Within harmonic transition-state theory on rev-vdW-DF2, the reaction Al(CH$_3$CH(CH$_2$)CH$_3$)3Br* → Al(CH$_3$CH(CH$_2$)CH$_3$)2Br* + CH$_3$CH(CH$_2$)CH$_3$* on Al-terminated D023-ZrAl$_3$(110) (remark: this method missed its lab check on barriers; only an estimate, as no saddle converged) is found to have a log10(k$_f$/s⁻¹) at 200 °C of 9.5, a log10(k$_f$/s⁻¹) at 300 °C of 10.1, a log10(k$_f$/s⁻¹) at 400 °C of 10.5 and a lg(k$_{rev}$/s⁻¹) at 300 °C, site-normalised, unit coverages of 4.5.

Within harmonic transition-state theory on RPBE//rev-vdW-DF2, the decomposition of AlH(CH$_3$)$_2$* to Al(CH$_3$)$_2$* + H* over Al/Ir-terminated IrAl(110) in the presence of coadsorbed CH$_3$ (7.8 nm⁻²) (cell cross-section 1.02 nm^2) (remark: an adsorbed state may be short-lived; the surface itself rearranges; the layer rearranges into a higher form than its reference, and a lower one may exist; the reactant is unbound in this method, so this means little) is found to have a log10(k$_f$/s⁻¹) at 200 °C of -8.4, a log10(k$_f$/s⁻¹) at 300 °C of -5.1 and a log10(k$_f$/s⁻¹) at 400 °C of -2.7.